First-principles data

Ag8 Mg1 Sn2 (C2/m)
functional: r²SCAN
D(EF): 0.26 per eV per atom

Al1 In4 Mg2 Sr1 (R-3m)
functional: r²SCAN
D(EF): 0.40 per eV per atom